InGaZnO₄ (amorphous, low density, 5.24 g/cm³), Ga atom (bonded to 4 O; 3.37 Å from the defect) at an O vacancy (charge +2; the missing O was bonded to 1 In, 1 Ga and 1 Zn; nearest metals In at 2.3 Å, Zn at 2.4 Å, Ga at 2.8 Å, In at 3.1 Å and Ga at 3.4 Å) | DFT-r2SCAN (remark: not checked against measurements; a learned potential made the glass; without the cell's charged background, about 0.2 eV higher per unit of positive charge; with the core hole its sign may differ) | initial-state ΔBE(Ga 1s) vs. the Ga mean in the defect-free film: 0.30 eV | initial-state chemical shift of the Ga 1s XPS binding energy from the same atom's defect-free value: 0.34 eV